Computed values

DFT (r2SCAN) run on β-MnB finished: crystal elongation from the Wulff construction = 1.05, flatness of the equilibrium crystal shape = 1.054, surface area fraction of the dominant form on the equilibrium crystal shape = 30 %, weighted surface energy of the Wulff shape = 2.75 J m-2, energy of formation of a 5 nm nanocrystal = -0.285 eV atom⁻¹, sphericity Ψ of the equilibrium particle shape = 0.94
HSE06 with spin-orbit coupling where it matters, over all directions run on triclinic Sn2Ge2O7 in P-1 finished: conduction-band effective mass = 1.33 m_0
DFT (r2SCAN) run on tetragonal OsTa8 in I4/mmm (remark: 65% if the elements aren't told apart) finished: surface area fraction of the dominant form on the equilibrium crystal shape = 41 %
r2SCAN+rVV10 run on cubic double perovskite AlSr2SbO6 finished: conduction-band effective mass = 0.34 m_0